{"compound": "Pt4Ni8Al11Ga", "space_group": "I4/mmm", "method": "LDA", "electronic DOS in a window of about ±0.4 eV centered on the Fermi energy [states/eV per atom]": 0.400}
{"compound": "Ti4MoCo3", "space_group": "P4/mmm", "method": "HSE", "electronic DOS in a window of about ±0.2 eV centered on the Fermi energy [states/eV per atom]": 0.662}
{"compound": "Sc2Ba2O5", "space_group": "P4/mmm", "method": "GW (G₀W₀@HSE06)", "calculated maximum gap around the Fermi energy [eV]": 3.158, "calculated HOMO-LUMO gap [eV]": 3.158}
{"compound": "Ir6FeRu", "space_group": "P4/mmm", "system": "point defect Ni_{Ru}, 1 out of 4", "method": "GGA-PBEsol", "a [Å]": 3.783, "lattice parameter c [Å]": 7.559, "average distance from the dopant site to its 12 nearest neighbors [Å]": 2.680, "volume change per atom [%]": -0.636}
{"compound": "Ga2InAs2Sb", "space_group": "Imm2", "method": "HSE", "calculated minimum direct energy gap [eV]": 0.317, "hole effective mass (harmonic mean over directions) [mₑ]": 0.069}
{"compound": "CmSe2", "space_group": "P4/nmm", "system": "Br substituting for Se (8-fold site), 1 in 16", "method": "r²SCAN", "remark": "doubtful", "net spin magnetisation per cell [μ_B]": 55.48}
{"compound": "Ga5AuTe8", "space_group": "P-42m", "system": "neutral point defect Li_{i}, simulation box of 28 atoms", "method": "HSE", "calculated maximum gap around the Fermi energy [eV]": 0.813, "calculated HOMO-LUMO gap [eV]": 0.000}
{"compound": "Na2KRbSe2", "space_group": "P4mm", "method": "r²SCAN", "cell volume per atom [Å³/atom]": 29.9}
{"compound": "Sn2Pb3S4Se", "space_group": "I4mm", "system": "(110) surface plane, thickness t = 11.7 Å", "method": "HISS", "conduction band minimum below the vacuum level [eV]": 3.03}
{"compound": "Fe13Ge3", "space_group": "Pm-3m", "system": "Pd substituting for Fe (site 4 of 4), 7.69% Pd", "method": "BLYP", "electronic DOS in a window of about ±0.4 eV centered on the Fermi energy [states/eV per atom]": 0.791, "spin polarisation near the Fermi level [%]": -29.30, "net spin magnetisation per cell [μ_B]": 27.22, "highest spin magnetic moment among all atomic sites [μ_B]": 2.639}
{"compound": "NiPt2Ti3Si3", "space_group": "P3m1", "system": "neutral point defect V_{Pt} (site 2 of 2), relative to the pure elements, supercell of 36 atoms", "method": "SevenNet-0 (machine-learned potential)", "E_f [eV]": 2.27}
{"compound": "Cu3Au-type Pd3Mn", "system": "(111) surface plane, thickness t = 11.1 Å", "method": "MVS", "spin polarisation near the Fermi level [%]": -24.49, "highest spin magnetic moment among all atomic sites [μ_B]": 4.273}